Computed values

We ran LAK on r²SCAN geometries on a Zn atom (bonded to 4 O; 3.31 Å from the defect) at interstitial H (charge +1; as a hydroxyl; nearest metals Zn at 2.5 Å, Zn at 2.5 Å, Zn at 2.6 Å, Zn at 2.7 Å and Ga at 3.2 Å) in amorphous In-Ga-Zn oxide (In:Ga:Zn = 1:1:4) (remark: such values missed their lab check; a learned potential made the glass) and found that its quadrupole coupling C_Q of ⁶⁷Zn is 23.9 MHz. We ran HSE06 on r²SCAN geometries on a Zn atom (bonded to 4 O; to 5 O without the defect; 2.32 Å from the defect) at an O vacancy (charge +2; the missing O was bonded to 1 In, 1 Ga and 2 Zn; nearest metals Zn at 2.1 Å, Zn at 2.3 Å, In at 2.5 Å, Zn at 3.0 Å and Ga at 3.1 Å) in InGaZnO₄ quenched into the amorphous state at 3 K ps⁻¹ (remark: such values missed their lab check; a learned potential made the glass; includes a lasting rearrangement of the glass) and found that its quadrupole coupling C_Q of ⁶⁷Zn is -21.5 MHz. We ran r²SCAN on a Zn atom (bonded to 4 O; 3.63 Å from the defect) at interstitial H (charge -1; as H on metal; nearest metals Ga at 1.6 Å, In at 2.4 Å, Zn at 2.9 Å, Ga at 2.9 Å and Ga at 3.0 Å) in amorphous In-Ga-Zn oxide (In:Ga:Zn = 1:3:6) (remark: such values missed their lab check; a learned potential made the glass; usually not the lowest form at this charge) and found that its quadrupole coupling C_Q of ⁶⁷Zn is -17.2 MHz and its field-gradient asymmetry η is 0.55. When a Zn atom (bonded to 4 O; 3.66 Å from the defect) at an O vacancy (charge +2; the missing O was bonded to 2 Ga and 1 Zn; nearest metals Zn at 2.7 Å, Ga at 2.7 Å, Ga at 3.1 Å, Zn at 3.7 Å and Ga at 3.8 Å) in a-Ga-Zn-O (cation ratio Ga:Zn = 1:1) is calculated with HSE06 on r²SCAN geometries (remark: such values missed their lab check; a learned potential made the glass), the quadrupole coupling C_Q of ⁶⁷Zn is -12.7 MHz. We ran r²SCAN on a Zn atom (with a share of the trapped electrons; neighbours O at 1.98, 2.00 and 2.07 Å; nearest metal Ga at 2.35 Å; 5.37 Å from the defect) at an O vacancy holding one H (charge -1; as H on metal; the missing O was bonded to 2 Ga and 1 Zn; nearest metals Zn at 1.6 Å, Ga at 1.8 Å, Zn at 3.0 Å, Ga at 3.2 Å and Zn at 3.3 Å) in a-Ga-Zn-O (cation ratio Ga:Zn = 1:2) (remark: such values missed their lab check; a learned potential made the glass; metals trap two of the electrons, and in HSE06 such forms are almost never as stable as charge +1; the sign means little, as η is near 1) and found that its quadrupole coupling C_Q of ⁶⁷Zn is -18.9 MHz and its field-gradient asymmetry η is 0.99. We ran r²SCAN on a Zn atom (bonded to 4 O; 3.22 Å from the defect) at interstitial H (charge -1; as H on metal; nearest metals Ga at 1.8 Å, In at 1.8 Å, Zn at 2.5 Å, In at 2.8 Å and Ga at 2.8 Å) in amorphous InGaZnO_x (In/Ga/Zn molar ratio 4/2/3) (remark: such values missed their lab check; a learned potential made the glass; usually not the lowest form at this charge) and found that its quadrupole coupling C_Q of ⁶⁷Zn is -5.4 MHz and its field-gradient asymmetry η is 0.05. When a Zn atom (bonded to 3 O; 1.90 Å from the defect) at an O vacancy (charge 0; the missing O was bonded to 4 Zn; nearest metals Zn at 1.4 Å, Zn at 1.9 Å, Zn at 1.9 Å, Ga at 3.3 Å and Zn at 3.5 Å) in a-Ga-Zn-O (cation ratio Ga:Zn = 1:5) is calculated with LAK on r²SCAN geometries (remark: such values missed their lab check; a learned potential made the glass), the quadrupole coupling C_Q of ⁶⁷Zn is 26.9 MHz. When a Zn atom (bonded to 4 O at 1.93 to 2.12 Å) in a-In-Zn-O (cation ratio In:Zn = 1:3) (quenched, defect-free, sample ID 2) is calculated with r²SCAN with semicore states (remark: such values missed their lab check; a learned potential made the glass), the quadrupole coupling C_Q of ⁶⁷Zn is 26.4 MHz. We ran r²SCAN on a Zn atom (neighbours O at 1.92, 2.05 and 2.05 Å; H at 1.66 Å; nearest metal Zn at 2.72 Å; 1.66 Å from the defect) at an O vacancy holding one H (charge -1; as H on metal; the missing O was bonded to 1 In and 3 Zn; nearest metals Zn at 1.8 Å, Zn at 2.2 Å, In at 2.3 Å, Zn at 2.5 Å and Zn at 3.1 Å) in a-In-Zn-O (cation ratio In:Zn = 1:5) (remark: such values missed their lab check; a learned potential made the glass; it may ionize in a larger cell; metals trap two of the electrons, and in HSE06 such forms are almost never as stable as charge +1) and found that its quadrupole coupling C_Q of ⁶⁷Zn is -12.3 MHz and its field-gradient asymmetry η is 0.72. We ran r²SCAN on a Zn atom (bonded to 4 O; 3.07 Å from the defect) at an O vacancy holding one H (charge -1; as H on metal; the missing O was bonded to 2 Ga and 1 Zn; nearest metals In at 1.8 Å, Zn at 2.1 Å, Ga at 2.7 Å, In at 3.0 Å and Ga at 3.1 Å) in amorphous In-Ga-Zn oxide (In:Ga:Zn = 1:1:2) (remark: such values missed their lab check; a learned potential made the glass; it may ionize in a larger cell; metals trap two of the electrons, and in HSE06 such forms are almost never as stable as charge +1) and found that its quadrupole coupling C_Q of ⁶⁷Zn is -18.3 MHz and its field-gradient asymmetry η is 0.52. When a Zn atom (bonded to 4 O; 3.95 Å from the defect) at an O vacancy holding two H (charge 0; as two H on metals; the missing O was bonded to 1 In, 1 Ga and 2 Zn; nearest metals In at 1.9 Å, Ga at 2.0 Å, Zn at 2.1 Å, Zn at 2.2 Å and Zn at 3.6 Å) in amorphous InGaZnO_x (In/Ga/Zn molar ratio 2/1/1) is calculated with HSE06 on r²SCAN geometries (remark: such values missed their lab check; a learned potential made the glass), the quadrupole coupling C_Q of ⁶⁷Zn is 35.8 MHz. When a Zn atom (bonded to 3 O and 1 H; to 4 O without the defect; 1.68 Å from the defect) at an O vacancy holding two H (charge +2; as one H on metal and a hydroxyl; the missing O was bonded to 1 In, 1 Ga and 1 Zn; nearest metals Zn at 1.7 Å, Ga at 2.0 Å, In at 2.8 Å, Zn at 3.3 Å and Zn at 3.3 Å) in amorphous InGaZnO_x (In/Ga/Zn molar ratio 5/1/6) is calculated with LAK on r²SCAN geometries (remark: such values missed their lab check; a learned potential made the glass), the quadrupole coupling C_Q of ⁶⁷Zn is -18.7 MHz. We ran r²SCAN on a Zn atom (bonded to 5 O at 1.96 to 2.46 Å) in amorphous InGaZnO_x (In/Ga/Zn molar ratio 2/1/2) (quenched, defect-free, sample ID 3) (remark: such values missed their lab check; a learned potential made the glass) and found that its quadrupole coupling C_Q of ⁶⁷Zn is 17.6 MHz and its field-gradient asymmetry η is 0.70. When a Zn atom (bonded to 4 O; 3.95 Å from the defect) at an O vacancy holding two H (charge 0; as two H on metals; the missing O was bonded to 2 Ga and 2 Zn; nearest metals Zn at 1.8 Å, Ga at 2.0 Å, Ga at 2.1 Å, Zn at 2.3 Å and Ga at 3.3 Å) in a-Ga-Zn-O (cation ratio Ga:Zn = 5:1) is calculated with r²SCAN (remark: such values missed their lab check; a learned potential made the glass), the quadrupole coupling C_Q of ⁶⁷Zn is -13.2 MHz and the field-gradient asymmetry η is 0.28.